Simulation summary

La3Pd2Au3(110) surface (Cmcm), 7.7 Å film | WC | N(E) within ~0.2 eV of EF 0.665 states/eV per atom
Ca6GaAl (I4/mmm), (100) surface, 5.2 Å film | PBEsol (remark: doubtful) | N(E) within ~0.2 eV of EF 0.947 states/eV per atom